{"formula": "MoSi2-type Hf2Cu", "sg": "I4/mmm, No. 139", "case": "Co_Cu, (001)-oriented, in-plane biaxial strain of -0.8%, 1 of 9 sites doped", "xc": "SevenNet-0 (machine-learned potential)", "substitution energy E_sub [eV]": -0.2}
{"formula": "cubic spinel CdCr2O4", "case": "Al_Cd, sublattice concentration 1/4", "xc": "r²SCAN", "substitution energy E_sub [eV]": -2.4}
{"formula": "LaNdH6", "sg": "R-3m, No. 166", "case": "Y_Nd, sublattice concentration 1/4", "xc": "GGA-PBE", "substitution energy E_sub [eV]": 0.1}
{"formula": "GeBi2Sb2Te7", "sg": "P3m1, No. 156", "case": "In_Sb (site 1 of 2), sublattice concentration 1/6", "xc": "SevenNet-l3i5 (machine-learned potential)", "remark": "doubtful: it includes the strain energy of another functional's geometry", "substitution energy E_sub [eV]": -0.4}
{"formula": "K2TaNbO6", "sg": "P4/mmm", "case": "Ti substituting for Ta, 1 in 4", "xc": "MACE-MPA-0 (machine-learned potential)", "substitution energy E_sub [eV]": 1.6}
{"formula": "SnWS3Se", "sg": "P3m1, No. 156", "case": "Br_Se, sublattice concentration 1/4", "xc": "MACE-MPA-0+D3(BJ) (machine-learned potential)", "substitution energy E_sub [eV]": 0.4}
{"formula": "HfCoSi", "sg": "F-43m, No. 216", "case": "W_Hf, sublattice concentration 1/8", "xc": "GGA-PBEsol", "substitution energy E_sub [eV]": 0.0}
{"formula": "ordered MgGe0.5Si0.5O3", "sg": "R3, No. 146", "case": "Sn_Mg (site 2 of 2), sublattice concentration 1/8", "xc": "PET-OMat-S (machine-learned potential)", "substitution energy E_sub [eV]": 5.8}
{"formula": "NaAuF4", "sg": "I4/mcm, No. 140", "case": "Mg_Au, sublattice concentration 1/4", "xc": "GGA-PBE", "remark": "doubtful", "substitution energy E_sub [eV]": -4.7}
{"formula": "InGaAlSb3", "sg": "P3m1, No. 156", "case": "Cd_In, +1% biaxial strain in the (0001) plane (indexed on the ordered cell), 1 in 4", "xc": "PET-MAD-S 1.6 (machine-learned potential)", "substitution energy E_sub [eV]": 0.4}
{"formula": "defect chalcopyrite ZnGa2S4", "case": "Si_Ga (site 1 of 2), sublattice concentration 1/10", "xc": "PET-MAD-S 1.6 (machine-learned potential)", "substitution energy E_sub [eV]": 0.7}
{"formula": "ordered Mg0.5Cd0.25Zn0.25S", "sg": "I-42m, No. 121", "case": "Mn_Zn, (001)-oriented, in-plane biaxial strain of +1.2%, 1 of 4 sites doped", "xc": "LDA", "remark": "doubtful: it includes the strain energy of another functional's geometry", "substitution energy E_sub [eV]": 1.0}
{"formula": "Ta2NbC3", "sg": "P-3m1, No. 164", "case": "Sn_Nb, sublattice concentration 1/4", "xc": "r2SCAN+SOC", "remark": "doubtful: it includes the strain energy of another functional's geometry", "substitution energy E_sub [eV]": 5.8}
{"formula": "GaAl5As6", "sg": "Pmm2, No. 25", "case": "S_As (site 2 of 4), sublattice concentration 1/12", "xc": "PBE+D3(BJ)", "remark": "doubtful: it includes the strain energy of another functional's geometry", "substitution energy E_sub [eV]": 0.1}
{"formula": "ordered Ge0.125Si0.875", "sg": "R3, No. 146", "case": "As_Si (site 1 of 3), in-plane biaxial strain of -1.5%, (0001) orientation (pseudocubic {111}), 1-in-28 substitution", "xc": "GGA-PBEsol", "substitution energy E_sub [eV]": 0.2}
{"formula": "ordered WS0.25Se1.75", "sg": "Pm, No. 6", "case": "P_Se (site 2 of 7), sublattice concentration 1/14", "xc": "PET-OMat-S (machine-learned potential)", "remark": "doubtful: it includes the strain energy of another functional's geometry", "substitution energy E_sub [eV]": 0.9}